First-principles data

uncovered (100) face of copper, surface Cu atom (bonded to 8 Cu, and to C and W of the adsorbate; 0.1 Å above the adsorbate-free surface's top heavy atom; one of 4 alike) beside reacted W(CO)6 (split into C5O5W (on Cu) and CO (on Cu)), at a coverage of 0.99/nm² | PBEsol ΔSCF on r²SCAN+rVV10 geometries (remark: its lab check passed, but had no case like this; other products may be lower) | Cu 2p3/2 core-level binding energy relative to EF (calibrated against one experimental peak): 932.79 eV | copper 2p3/2 core-electron binding energy shift (ΔCEBE) from the same level in the substrate: -0.03 eV